Crystal & Space group & measured & Theory & Result \\
\hline
triclinic Si$_7$SnZr$_8$ & #2 & - & r2SCAN & density 5.91 g/cm³; energy above competing phases 50 meV/atom; cohesive energy 5.98 eV/atom; states at Fermi level 0.23 per eV per atom \\
AlSb & F-43m & density = 4.28 g/cm³, cohesive energy = 3.6 eV per atom (enthalpy of atomisation) & r2SCAN & density 4.19 g/cm³; cohesive energy 3.34 eV/atom \\
orthorhombic N$_3$OSc$_4$ & #65 & - & r2SCAN & density 4.39 g/cm³; energy above competing phases 1 meV/atom; cohesive energy 6.68 eV/atom; states at Fermi level 0.17 per eV per atom \\
hexagonal Al$_9$BCaO$_{18}$Ti & #176 & - & r2SCAN & density 3.85 g/cm³; energy above competing phases 10 meV/atom; cohesive energy 6.48 eV/atom \\